When a slab model of the monoclinic Hf0.5Zr0.5O2 (011) surface (P21/c, free-standing, 8 cation layers) (3 HF adsorbed on each side of the slab per 38 Å² cell, alternating Hf and Zr cation planes) is calculated with r²SCAN+rVV10 (remark: not checked against measurements; sensitive to the arrangement of H), the cation layer 7–8 spacing (numbering from the higher-E_vac side) is 1.602 Å.